Formula, Case, Functional, Remark, Result
amorphous phase of In-Ga-Zn-O with 5:1:6 cation stoichiometry, "Zn atom (bonded to 4 O; 2.62 Å from the defect) at an O vacancy (charge +2; the missing O was bonded to 1 In, 1 Ga and 2 Zn; nearest metals In at 2.2 Å, Zn at 2.6 Å, Zn at 2.8 Å, Ga at 2.9 Å and Zn at 3.0 Å)", HSE06 on r2SCAN geometries, such values missed their lab check; a learned potential made the glass; the structure isn't a minimum in HSE06, quadrupole coupling C_Q of ⁶⁷Zn 40.4 MHz
amorphous Ga-Zn-O with Ga:Zn = 2:1, "H atom (neighbours Ga at 1.79 Å (which has 4 O), Ga at 1.79 Å (4 O); nearest O at 2.49 and 2.50 Å) at an O vacancy holding one H (charge +1; as H on metal; the missing O was bonded to 3 Ga; nearest metals Ga at 1.8 Å, Ga at 2.0 Å, Ga at 2.3 Å, Zn at 3.2 Å and Ga at 3.3 Å)", HSE06 on r2SCAN geometries, "such values missed their lab check, which had only other elements; a learned potential made the glass", quadrupole coupling C_Q of ²H 0.057 MHz; field-gradient asymmetry η 0.29
NH2 adsorbed on the Ni(111) surface, -, optB88-vdW//rev-vdW-DF2, the same calculation in rev-vdW-DF2 missed its lab check, formation energy (against NH3(g) and H2(g)) -0.43 eV
gaseous MnI(CO)3, name: tricarbonyliodomanganese, binary-encounter-Bethe (BEB) theory on Hartree-Fock orbitals with an ωB97M-V threshold, not checked against measurements; its ionization threshold is unsure; Hartree-Fock's electronic state may differ from DFT's; a ground state's spin is unsure, "electron-impact ionization rate coefficient (Maxwellian electrons, kT = 2 eV) 7.4e-16 m³/s; electron-impact ionization rate coefficient (Maxwellian electrons, kT = 3 eV) 4.7e-15 m³/s; electron-impact ionization rate coefficient (Maxwellian electrons, kT = 5 eV) 2.4e-14 m³/s; electron-impact ionization rate coefficient (Maxwellian electrons, kT = 10 eV) 1.1e-13 m³/s"